Compound & Space group & Theory & C11 [GPa] & C12 [GPa] & C13 [GPa] & C33 [GPa] & C44 [GPa] & C66 [GPa] \\
\hline
Ir2CrGa & I4/mmm & r2SCAN & 397 & 161 & 206 & 341 & 155 & 165 \\